{"formula": "Cr1 Ir4", "sg": "I4/m", "xc": "MACE-MPA-0 (machine-learned potential)", "remark": "without LO-TO splitting", "top zone-centre optical mode [cm^-1]": 200}
{"formula": "In5 N3 P2", "sg": "R3m", "xc": "PBEsol", "remark": "without LO-TO splitting", "top zone-centre optical mode [cm^-1]": 534}
{"formula": "Mo5 Nb2 Ta1", "sg": "I4/mmm", "xc": "PBEsol", "remark": "without LO-TO splitting", "top zone-centre optical mode [cm^-1]": 261}
{"formula": "Ta2AgAl3", "sg": "P63/mmc", "xc": "EAM (force field)", "remark": "doubtful: it relaxed to a cell whose proportions differ from the given one's by over 8%; without LO-TO splitting", "top zone-centre optical mode [cm^-1]": 415}
{"formula": "Ta2MnRu", "sg": "P4/mmm", "xc": "MACE-MPA-0 (machine-learned potential)", "remark": "without LO-TO splitting", "top zone-centre optical mode [cm^-1]": 204}
{"formula": "Ti4Fe2As3", "sg": "Amm2", "xc": "PBEsol", "remark": "without LO-TO splitting", "top zone-centre optical mode [cm^-1]": 367}
{"formula": "K2NaCrH6", "sg": "Fm-3m", "xc": "MACE-MPA-0+D3(BJ) (machine-learned potential)", "remark": "without LO-TO splitting", "top zone-centre optical mode [cm^-1]": 1526}
{"formula": "Mo3 V4", "sg": "R-3m", "xc": "PET-OMAD-S (machine-learned potential)", "remark": "without LO-TO splitting", "top zone-centre optical mode [cm^-1]": 282}
{"formula": "Cu1 Pd6 Zn2", "sg": "Fmmm", "xc": "PBEsol", "remark": "without LO-TO splitting", "top zone-centre optical mode [cm^-1]": 224}
{"formula": "Pd2InAl", "sg": "P4/mmm", "xc": "PET-OMat-S (machine-learned potential)", "remark": "without LO-TO splitting", "top zone-centre optical mode [cm^-1]": 266}
{"formula": "Sc1 Sn1 Sr1", "sg": "P4/nmm", "xc": "PBEsol", "remark": "without LO-TO splitting", "top zone-centre optical mode [cm^-1]": 210}
{"formula": "Ag9 Cu1", "sg": "C2/m", "xc": "PET-OMAD-S (machine-learned potential)", "remark": "without LO-TO splitting", "top zone-centre optical mode [cm^-1]": 192}
{"formula": "K4ThO4", "sg": "C2/m", "xc": "SevenNet-0 (machine-learned potential)", "remark": "without LO-TO splitting", "top zone-centre optical mode [cm^-1]": 462}
{"formula": "Ca1 Mg6 Y2", "sg": "P6/mmm", "xc": "PBEsol", "remark": "without LO-TO splitting", "top zone-centre optical mode [cm^-1]": 251}
{"formula": "Hf1 Nb2 Si2", "sg": "P4/mbm", "xc": "PET-OMat-S (machine-learned potential)", "remark": "without LO-TO splitting", "top zone-centre optical mode [cm^-1]": 439}
{"formula": "Co1 Ni3 Pt2", "sg": "P-3m1", "xc": "EAM (force field)", "remark": "without LO-TO splitting", "top zone-centre optical mode [cm^-1]": 296}
{"formula": "Al1 Cs1 Te2", "sg": "C2/c", "xc": "PBEsol", "remark": "without LO-TO splitting", "top zone-centre optical mode [cm^-1]": 353}
{"formula": "Al1 Hf2 Ni2 Sb1", "sg": "I-42d", "xc": "PET-OMat-S (machine-learned potential)", "remark": "without LO-TO splitting", "top zone-centre optical mode [cm^-1]": 315}
{"formula": "AgZn4", "sg": "Immm", "xc": "PBEsol", "remark": "without LO-TO splitting", "top zone-centre optical mode [cm^-1]": 175}
{"formula": "La2 Ni1 O6 Ti1", "sg": "P2_1/c", "xc": "MACE-MPA-0+D3(BJ) (machine-learned potential)", "remark": "without LO-TO splitting", "top zone-centre optical mode [cm^-1]": 685}
{"formula": "HfCu2Al", "sg": "P63/mmc", "xc": "PBEsol", "remark": "without LO-TO splitting", "top zone-centre optical mode [cm^-1]": 335}
{"formula": "Ge1 In1 La3", "sg": "Fmmm", "xc": "PBEsol", "remark": "without LO-TO splitting", "top zone-centre optical mode [cm^-1]": 171}
{"formula": "Cs2 H6 Si1", "sg": "Fm-3m", "xc": "PET-MAD-S 1.6 (machine-learned potential)", "remark": "without LO-TO splitting", "top zone-centre optical mode [cm^-1]": 1828}
{"formula": "Bi4 Mg1 Rh2", "sg": "R-3m", "xc": "PBEsol", "remark": "without LO-TO splitting", "top zone-centre optical mode [cm^-1]": 268}
{"formula": "ordered Ba0.5Sr1.5Cu", "sg": "C2/m", "xc": "PET-OMat-S (machine-learned potential)", "remark": "without LO-TO splitting", "top zone-centre optical mode [cm^-1]": 161}
{"formula": "Al1 Co1 Pd1 Sc1", "sg": "F-43m", "xc": "PBEsol", "remark": "without LO-TO splitting", "top zone-centre optical mode [cm^-1]": 297}
{"formula": "Cr1 N5 Ti2 Zr2", "sg": "I4mm", "xc": "PBEsol", "remark": "not the ground state; without LO-TO splitting", "top zone-centre optical mode [cm^-1]": 664}
{"formula": "Ge1 Si2 Ti2 V1", "sg": "Cmmm", "xc": "PBEsol", "remark": "without LO-TO splitting", "top zone-centre optical mode [cm^-1]": 391}
{"formula": "La3 Sr1 Zn2", "sg": "P4/mmm", "xc": "PBEsol", "remark": "without LO-TO splitting", "top zone-centre optical mode [cm^-1]": 123}
{"formula": "Ge3 O8 Zn2", "sg": "C2/m", "xc": "MACE-MPA-0 (machine-learned potential)", "remark": "without LO-TO splitting", "top zone-centre optical mode [cm^-1]": 693}
{"formula": "LaAuSTe", "sg": "R-3m", "xc": "rVV10", "remark": "without LO-TO splitting", "top zone-centre optical mode [cm^-1]": 240}
{"formula": "PtGaGe", "sg": "F-43m", "xc": "MACE-MPA-0 (machine-learned potential)", "remark": "without LO-TO splitting", "top zone-centre optical mode [cm^-1]": 160}